| formula | space group | measured | functional | result |
|---|---|---|---|---|
| rhombohedral Co3O3(PO4) | No. 160 | - | r2SCAN+U | ∂E_g/∂p 18.6 meV/GPa; computed ∂E_g/∂(ln V) -2.86 eV; fractional change in magnetic moment per fractional change in volume 0.14; bulk modulus 154 GPa |
| mullite-type Al5O6(BO3) | - | bulk modulus = 148 GPa (ceramic, 99% dense) | r2SCAN meta-GGA | ∂E_g/∂p 25.5 meV/GPa; computed ∂E_g/∂(ln V) -4.39 eV; computed direct band gap deformation potential ∂E_g,dir/∂ln V -4.19 eV; bulk modulus 172 GPa |
| tetragonal BaMg2Sb2 | No. 139 | - | r2SCAN+rVV10 | ∂E_g/∂p -59.6 meV/GPa; computed ∂E_g/∂(ln V) 2.26 eV; computed direct band gap deformation potential ∂E_g,dir/∂ln V 2.81 eV; bulk modulus 38.0 GPa |
| triclinic La4Bi2O9 | No. 1 | - | r2SCAN meta-GGA | ∂E_g/∂p -36.3 meV/GPa; computed ∂E_g/∂(ln V) 1.98 eV; computed direct band gap deformation potential ∂E_g,dir/∂ln V 1.61 eV; bulk modulus 54.5 GPa |
| orthorhombic In2WO6 | No. 19 | - | r2SCAN meta-GGA | ∂E_g/∂p 17.9 meV/GPa; computed ∂E_g/∂(ln V) -2.95 eV; computed direct band gap deformation potential ∂E_g,dir/∂ln V -2.95 eV; bulk modulus 165 GPa |
| Sr3V2O8 | R-3m | - | r2SCAN meta-GGA | ∂E_g/∂p 14.7 meV/GPa; computed ∂E_g/∂(ln V) -1.29 eV; computed direct band gap deformation potential ∂E_g,dir/∂ln V -1.18 eV; bulk modulus 87.6 GPa |
| tetragonal MgZrNi2Sb2 | No. 122 | - | r2SCAN meta-GGA | ∂E_g/∂p -0.6 meV/GPa; computed ∂E_g/∂(ln V) 0.07 eV; computed direct band gap deformation potential ∂E_g,dir/∂ln V 0.11 eV; bulk modulus 112 GPa |
| triclinic MgCd3(SeO3)4 | No. 2 | - | r2SCAN meta-GGA | ∂E_g/∂p 37.6 meV/GPa; computed ∂E_g/∂(ln V) -1.82 eV; computed direct band gap deformation potential ∂E_g,dir/∂ln V -1.62 eV; bulk modulus 48.3 GPa |
| Bi2CoTiO6 | R3 | - | r2SCAN+U | ∂E_g/∂p -44.7 meV/GPa; computed ∂E_g/∂(ln V) 4.32 eV; computed direct band gap deformation potential ∂E_g,dir/∂ln V 2.01 eV; fractional change in magnetic moment per fractional change in volume 0.02; bulk modulus 96.7 GPa |
| Ca2NiTeO6 | P21/c | - | r2SCAN+U | ∂E_g/∂p 28.8 meV/GPa; computed ∂E_g/∂(ln V) -4.34 eV; computed direct band gap deformation potential ∂E_g,dir/∂ln V -4.34 eV; fractional change in magnetic moment per fractional change in volume 0.01; bulk modulus 151 GPa |
| tetragonal Sr2TeF2 | No. 139 | - | r2SCAN meta-GGA | ∂E_g/∂p 20.3 meV/GPa; computed ∂E_g/∂(ln V) -1.02 eV; computed direct band gap deformation potential ∂E_g,dir/∂ln V -0.75 eV; bulk modulus 50.5 GPa |
| rhombohedral Bi2Sn3Se6 | No. 166 | - | r2SCAN+rVV10 | ∂E_g/∂p -72.6 meV/GPa; computed ∂E_g/∂(ln V) 2.90 eV; computed direct band gap deformation potential ∂E_g,dir/∂ln V 3.48 eV; bulk modulus 40.0 GPa |